{"formula": "K₃TlF₄", "sg": "R3m, rhombohedral", "xc": "r2SCAN", "volume [Å3/atom]": 19.6}
{"formula": "pyrochlore Sm₂Hf₂O₇", "xc": "r2SCAN", "remark": "4f levels left out", "calculated electronic band gap [eV]": 4.18}
{"formula": "ErZnGa", "sg": "P6₃mc, hexagonal", "xc": "PBEsol, at 300 K with vibrations", "PBEsol volume at 300 K including vibrational effects [Å3/atom]": 19.04}
{"formula": "MgZrIr₂", "sg": "P4/mmm, tetragonal", "xc": "r2SCAN", "volume [Å3/atom]": 16.2}
{"formula": "ordered SrI₁.₅Br₀.₅", "sg": "P2₁, monoclinic", "xc": "r2SCAN+rVV10", "remark": "without LO-TO splitting", "highest optical phonon frequency at Γ [cm⁻¹]": 140}
{"formula": "Y₂SI₂", "sg": "R-3m, rhombohedral", "xc": "r2SCAN+rVV10", "formation energy from the elements [eV/atom]": -1.87}
{"formula": "Tl₂ZnGeTe₄", "sg": "I-42m, tetragonal", "xc": "r2SCAN, of the electrons alone, at long wavelengths", "birefringence Δn": 0.149, "optical index n": 3.550}
{"formula": "GaGeP", "sg": "Pmn2₁, orthorhombic", "case": "gap: HSE06, wavelength: 589, thickness: 500", "xc": "r2SCAN with independent particles and HSE06's gap", "polarization-dependent absorption edge shift [eV]": 0.28, "α at λ = 589 nm [per μm]": 1.94, "theoretical maximum solar cell efficiency for a film 500 nm thick [%]": 17.3, "high-frequency dielectric constant ε∞ in the independent-particle approximation": 10.95}
{"formula": "Nb₄Mo₂ZnSn", "sg": "Pmmm, orthorhombic", "xc": "r2SCAN", "net magnetic moment μ [μ_B/atom]": 0.00}
{"formula": "Zr₄NbZn₃", "sg": "Im-3m, cubic", "xc": "a learned potential, at 300 K with vibrations, on a structure that the potential relaxed and DFT didn't", "MLIP atomic volume at 300 K with phonon contributions [Å3/atom]": 18.97}
{"formula": "BaSr3As2", "sg": "P-3m1", "xc": "r2SCAN", "formation energy from the elements [eV/atom]": -1.05}
{"formula": "ScPtSi", "sg": "Pnma, orthorhombic", "xc": "PBE", "lowest intraband plasma frequency over all polarization directions [eV]": 2.84, "intraband plasma frequency maximised over crystal directions [eV]": 4.78, "Fermi velocity (RMS average) [10⁵ m/s]": 4.66, "ρλ [10⁻¹⁶ Ω m²]": 17.9, "ρ × λ (best axis) [10⁻¹⁶ Ω m²]": 10.4, "worst-axis ρλ product [10⁻¹⁶ Ω m²]": 33.4}